DFT results

Compound & Case & Functional & Remark & In 1s BE shift (initial state only) vs. mean In BE of the defect-free film [eV] & Defect-induced initial-state shift in the In 1s binding energy of the same atom [eV] \\
\hline
amorphous InGaZnO_x (In/Ga/Zn molar ratio 3/2/1) & In atom (bonded to 6 O; 3.49 Å from the defect) at an O vacancy (charge 0; the missing O was bonded to 1 In, 1 Ga and 2 Zn; nearest metals Ga at 1.7 Å, Zn at 2.0 Å, In at 2.4 Å, Zn at 2.5 Å and Ga at 3.2 Å) & r²SCAN & not checked against measurements; a learned potential made the glass; with the core hole its sign may differ & -0.04 & -0.03 \\